{"compound": "Ca₂O₈Te₃", "space_group": "P1̄, #2", "method": "r2SCAN", "E_form [eV/atom]": -1.89}
{"compound": "Li2BaIrBr8", "space_group": "P2/m", "method": "HSE06", "computed band-gap energy [eV]": 0.82}
{"compound": "rubidium ruthenium oxide (RbRuO₄)", "space_group": "I4₁/a, #88", "method": "r2SCAN", "convex hull distance ΔE_hull [meV/atom]": 0.0, "cohesive energy (E_coh) [eV/atom]": 4.29, "density [g/cm³]": 3.71}
{"compound": "intermetallic MnGa", "space_group": "I4/mmm, #139", "method": "r2SCAN", "total magnetic moment per atom [μB per atom]": 0.00}
{"compound": "intermetallic ScHfAg₄", "space_group": "P4/mmm, #123", "method": "r2SCAN", "atomic volume [A^3/atom]": 18.4}
{"compound": "AsBrCa₂", "space_group": "C2/c, #15", "method": "r2SCAN+rVV10 shifted to the HSE06 gap", "refractive index extrapolated to infinite wavelength": 2.39, "ion-clamped dielectric constant": 5.70, "real refractive index (589 nm)": 2.67, "static electronic birefringence": 0.043, "589 nm birefringence": 0.150, "threshold energy for direct absorption of 1 per micrometer [eV]": 2.35}
{"compound": "potassium magnesium chloride (K₂Mg₃Cl₈)", "space_group": "C2/m, #12", "method": "r2SCAN+rVV10", "atomic volume [A^3/atom]": 26.0}
{"compound": "Ti3GeN2", "space_group": "P63/mmc", "method": "r2SCAN", "interband contribution to ε2 at 0.5 eV": 67, "interband contribution to ε2 at 0.75 eV": 61, "interband contribution to ε2 at 1 eV": 52, "interband contribution to ε2 at 1.25 eV": 60, "interband contribution to ε2 at 1.5 eV": 50, "interband contribution to ε2 at 2 eV": 18}
{"compound": "intermetallic Mg₂ZrPt₅", "space_group": "I4/mmm, #139", "method": "r2SCAN", "interband contribution to ε2 at 0.5 eV": 24, "interband contribution to ε2 at 0.75 eV": 25, "interband contribution to ε2 at 1 eV": 26, "interband contribution to ε2 at 1.25 eV": 22, "interband contribution to ε2 at 1.5 eV": 20, "interband contribution to ε2 at 2 eV": 28}
{"compound": "scandium gold nitride (Sc₃AuN)", "space_group": "R3̄c, #167", "method": "r2SCAN", "interband ε2 averaged over 800–2500 nm": 16}
{"compound": "β-Cl₄Re", "space_group": "P2/c, #13", "method": "r2SCAN+rVV10", "me* [m₀]": 20.00}
{"compound": "Pb2(OH)2BrCl", "space_group": "Cm", "method": "r2SCAN shifted to the HSE06 gap with spin–orbit coupling", "refractive index extrapolated to infinite wavelength": 2.15, "ion-clamped dielectric constant": 4.64, "real refractive index (589 nm)": 2.26, "static electronic birefringence": 0.227, "589 nm birefringence": 0.293, "Abbe no.": 14}